When a (110)-oriented surface of NaCl-type lithium hydride (film thickness 4.2 Å) is calculated with DFT (PBE), the calculated minimum vertical band gap is 2.903 eV. When Se3Te (Im-3m, cubic) is calculated with DFT (PBEsol), the formation energy from the elements is 0.09 eV atom⁻¹. When GeSeSn2Te2 (Cm, monoclinic) is calculated with DFT (PBE), the lattice parameter a is 23.24 angstrom, the cell parameter along the b axis is 4.331 angstrom, the lattice constant c is 7.484 angstrom and the lattice parameter β (conventional cell) is 108.6 °. When Mo2Si3C5 (Imm2) is calculated with PET-MAD-S 1.6 (machine-learned potential), the volume per atom is 11.3 Å^3/atom. When the neutral Va_O defect in NbO6Sr2Ti (Fm-3m, cubic) (30-atom host supercell, chemical potentials taken from the elemental phases) is calculated with optB88-vdW (remark: doubtful: it includes the strain energy of another functional's geometry), the formation energy is 6.78 eV. When Au substituting for Rh in RhCuAl4 (I422) (1 in 4) is calculated with DFT (PBEsol), the substitution energy is 1.46 eV. We ran DFT (PBE) on the Hf_La defect in alpha-ThSi2-type lanthanum disilicide (1 out of 10) and found that its lattice parameter a is 4.265 angstrom, its lattice constant c is 13.94 angstrom, its average nearest-neighbor distance at the 12-coordinate dopant site is 3.115 angstrom and its lattice volume change on a per-atom basis is -2.702 %. When CrMnTe2 (P-3m1, trigonal) is calculated with DFT (PBEsol), the lattice parameter a is 4.086 angstrom, the lattice constant c is 5.799 angstrom, the ρ is 7.171 g/cm3, the mean nearest-neighbour distance is 2.761 angstrom and the shortest nearest-neighbor distance is 2.752 angstrom. When a neutral H vacancy in K2PtH6 (Fm-3m) (36-atom cell, from the pure elements) is calculated with DFT (PBE), the formation energy is 1.35 eV. When an ultrathin sheet of ordered W0.5Mo0.5Se2 (Pmmn, orthorhombic) (layer count 1) is calculated with WC, the E_vac − E_VBM is 5.24 eV. When CdS (cadmium sulphide) (P63/mmc, hexagonal) is calculated with DFT (PBE), the formation energy from the elements is -0.47 eV atom⁻¹. As measured, CdS (P63mc) has a formation enthalpy of -144 kJ/mol (298 K). When a (010)-oriented surface of PtGe2 (platinum digermanide) (Pnnm, orthorhombic) (film thickness 6.2 Å) is calculated with DFT (PBE), the density of states within about 0.2 eV of the Fermi energy is 0.519 states/eV per atom.